Crystal & Symmetry & System & Method & Result \\
\hline
C10H14MgN4O8 & P-1 & at 2 GPa & HSE06+D3 & longest distance from N to its first shell of neighbours 1.325 Å; change in volume -8.241 % \\
C20H12F2N4O4 & C2/c & +1% biaxial strain in the (100) plane & rVV10 & longest distance from N to its first shell of neighbours 1.355 Å; strain normal to the (100) plane -1.320 % \\
C$_{31}$H$_{19}$N$_{3}$ & Cc & (001) plane strained biaxially by -1.5% & rVV10 & longest distance from N to its first shell of neighbours 1.418 Å; strain normal to the (001) plane 2.337 % \\
C$_{28}$H$_{12}$F$_{4}$N$_{4}$O$_{2}$S$_{2}$ & P$\bar{1}$ & P = 3 GPa & r2SCAN+D3(BJ) & longest distance from N to its first shell of neighbours 1.156 Å; change in volume -12.66 % \\
YZrNO2 & I212121 & at 4 GPa & hybrid DFT (HSE06) & longest distance from N to its first shell of neighbours 2.310 Å; change in volume -2.066 % \\
C$_{6}$N$_{4}$ & P2$_{1}$/c & P = 4 GPa & HSE06+D3 & longest distance from N to its first shell of neighbours 1.151 Å; change in volume -19.97 % \\
InB$_{3}$N$_{4}$ & Amm2 & (010) plane strained biaxially by +1.5% & hybrid DFT (HSE06) & longest distance from N to its first shell of neighbours 1.506 Å; strain normal to the (010) plane -1.435 % \\
C$_{6}$H$_{8}$N$_{2}$ & P2$_{1}$/c & P = 4.5 GPa & r2SCAN+D3(BJ) & longest distance from N to its first shell of neighbours 1.335 Å; change in volume -17.35 % \\
CH$_{8}$AsN$_{3}$O$_{4}$ & P2$_{1}$/c & P = 8 GPa & HSE06+D3 & longest distance from N to its first shell of neighbours 1.014 Å; change in volume -19.87 % \\
C2H8ClN5O & P-1 & -3% uniaxial strain along [001] & r2SCAN+D3(BJ) & longest distance from N to its first shell of neighbours 1.389 Å; mean transverse strain 1.509 % \\
C$_{6}$H$_{6}$N$_{4}$O$_{2}$ & P$\bar{1}$ & P = 2 GPa & HSE06+D3 & longest distance from N to its first shell of neighbours 1.332 Å; change in volume -8.314 % \\
C$_{28}$H$_{16}$N$_{2}$ & C2/c & P = 1.5 GPa & rVV10 & longest distance from N to its first shell of neighbours 1.348 Å \\
C$_{5}$H$_{13}$Cl$_{3}$N$_{2}$Zn & P2$_{1}$ & P = 4 GPa & HSE06+D3 & longest distance from N to its first shell of neighbours 1.034 Å; change in volume -15.46 % \\
C$_{8}$H$_{8}$BrNO$_{2}$ & P2$_{1}$ & P = 4 GPa & r2SCAN+D3(BJ) & longest distance from N to its first shell of neighbours 1.013 Å; change in volume -16.30 % \\
CClN & Pmmn & at 1.5 GPa & HSE06+D3 & longest distance from N to its first shell of neighbours 1.156 Å; change in volume -14.30 % \\
C$_{10}$H$_{8}$BCl$_{2}$N$_{2}$ & P$\bar{1}$ & - & HSE06+D3 & longest distance from N to its first shell of neighbours 1.517 Å \\
Al$_{2}$Ga$_{2}$N$_{3}$P & Cm & uniaxial strain ε = -2% along [001] & DFT (r2SCAN) & longest distance from N to its first shell of neighbours 2.111 Å; mean transverse strain 0.453 % \\
C16H8N2 & P-1 & at 1 GPa & HSE06+D3 & longest distance from N to its first shell of neighbours 1.156 Å; change in volume -7.346 % \\
GaAl3N2As2 & Cm & -1.5% biaxial strain in the (010) plane & DFT (r2SCAN) & longest distance from N to its first shell of neighbours 2.034 Å; strain normal to the (010) plane 0.991 % \\
C$_{5}$H$_{4}$N$_{2}$O$_{2}$ & P2$_{1}$/m & uniaxial strain ε = -3% along [010] & HSE06+D3 & longest distance from N to its first shell of neighbours 1.332 Å; mean transverse strain 0.041 % \\
Si2CN4 & Aea2 & -1% uniaxial strain along [010] & hybrid DFT (HSE06) & longest distance from N to its first shell of neighbours 1.727 Å; mean transverse strain 0.471 % \\
C$_{2}$H$_{2}$BClF$_{3}$N & P$\bar{1}$ & P = 0.5 GPa & r2SCAN+D3(BJ) & longest distance from N to its first shell of neighbours 1.142 Å; change in volume -3.348 % \\
AuAgN$_{2}$O$_{6}$ & P2 & P = 8 GPa & DFT-PBEsol & longest distance from N to its first shell of neighbours 1.287 Å; change in volume -13.12 % \\
Al$_{2}$Ga$_{3}$N$_{4}$Sb & Cm & (001) plane strained biaxially by +2% & DFT-PBEsol & longest distance from N to its first shell of neighbours 2.043 Å; strain normal to the (001) plane -2.182 % \\